crystal; case; theory; remark; result
anatase TiO2 co-doped with 1 Be substituting for Ti and 2 interstitial H per 16 formula units; most stable of the configurations tested, unstressed P1 structure, axes as in ideal anatase with a ≤ b, single-domain constant-strain values at 0 K; DFT (LDA); the same calculation in r2SCAN+rVV10 missed its lab check; "orientationally averaged static dielectric constant 41.1; ε_a(0) 45.7; static dielectric tensor component ε_bb 52.5; c-axis static dielectric constant 25.2"
amorphous multicomponent oxide with In, Ga and Zn cations in a mole ratio of 2:2:1; O atom (bonded to 2 In and 1 Ga at 1.82 to 2.23 Å), melt-quench model no. 2, without defects; LAK on r2SCAN geometries; "such values missed their lab check; a learned potential made the glass"; ¹⁷O quadrupole coupling C_Q (eQV_zz/h) 4.53 MHz
amorphous multicomponent oxide with In, Ga and Zn cations in a mole ratio of 1:3:2; "O atom (bonded to 1 In, 2 Ga and 1 Zn; 3.22 Å from the defect) at an O vacancy (charge 0; the missing O was bonded to 3 In and 1 Ga; nearest metals Ga at 1.7 Å, In at 2.2 Å, In at 2.5 Å, In at 2.6 Å and Zn at 3.1 Å)"; DFT (r2SCAN); "such values missed their lab check; a learned potential made the glass"; "¹⁷O quadrupole coupling C_Q (eQV_zz/h) -1.83 MHz; η_Q 0.44"
gaseous SiF2ClI; name: chlorodifluoroiodosilane; r2SCAN-D4//ωB97X-D3(BJ); not checked against measurements; "EA_ad 1.15 eV; vertical detachment energy (VDE) of the anion 2.79 eV"